Calculated properties

Task: estimate the RPBE on rescaled r2SCAN geometries result for the F-N pair (F off-centre on a vacant Ru site and interstitial N) in Ru (P63/mmc) (96-site supercell, 4.24 Å apart, sharing 1 host neighbour, F beside 5 Ru, N beside 5 Ru) (remark: not checked against measurements; may include binding to the vacancy beside F; the interaction reaches far, so further shells and periodic images may matter).
Answer: binding energy (positive if they attract) 0.279 eV